DFT results

BN, recoiling B atom, hexagonal BN structure, bonded to 3 N, 192-atom cell at 0 K, at r2SCAN+rVV10's lattice, kicked about 3° off [0001], 88° from pointing at a bonded neighbour, on a line that passes 0.2 Å from the N atom 3.2 Å ahead by r2SCAN molecular dynamics (remark: not checked against measurements; from the kinematics of one head-on collision with a free atom) -> minimum incident H ion energy to transfer the threshold displacement energy (any surviving defect) 120 eV, minimum incident He ion energy to transfer the threshold displacement energy (any surviving defect) 47.4 eV, minimum incident B ion energy to transfer the threshold displacement energy (any surviving defect) 37.4 eV, minimum incident F ion energy to transfer the threshold displacement energy (any surviving defect) 40.5 eV, minimum incident Ar ion energy to transfer the threshold displacement energy (any surviving defect) 55.8 eV, minimum incident As ion energy to transfer the threshold displacement energy (any surviving defect) 84.9 eV